clean (0001) facet of Ru, HfCl4 adsorbed on a full inhibitor layer of benzenethiol (bound by PhSH → C6H5* + S* + ½ H2; 1.9 per nm²), 1.57 nm² surface unit cell / r2SCAN+rVV10 (remark: the inhibitors move aside, over an unknown barrier) / shortest distance from the molecule's Hf to an inhibitor's C 2.50 Å / shortest distance from the molecule's Hf to the surface's Ru 2.67 Å / height of the precursor's Hf above the undisturbed layer's top heavy atom 0.0 Å / net Bader charge of the adsorbed molecule -0.31 e
clean (001) surface of C54-TiSi2, HfCl4 adsorbed on a full inhibitor layer of aniline (bound by aniline → C6H6N* + H*; 4.5 per nm²), less one molecule per cell,, 1.57 nm² surface unit cell / r2SCAN+rVV10 (remark: the slab has a lower form) / shortest distance from the molecule's Hf to an inhibitor's C 2.46 Å / shortest distance from the molecule's Cl to the surface's Ti 2.58 Å / height of the precursor's Hf above the undisturbed layer's top heavy atom -1.3 Å / net Bader charge of the adsorbed molecule -0.14 e